DFT results

- tetragonal ScAg3GaBi3 [P4/nmm, no. 129]: r²SCAN+rVV10 formation energy per atom -0.16 eV per atom
- RuAu3P3 [Pm]: r²SCAN+rVV10 formation energy per atom -0.27 eV per atom
- SrMoSiO6 [P1]: r²SCAN formation energy per atom -2.81 eV per atom
- trigonal LiMn3V2Te6 [P-31m, no. 162]: r²SCAN+rVV10 formation energy per atom -0.63 eV per atom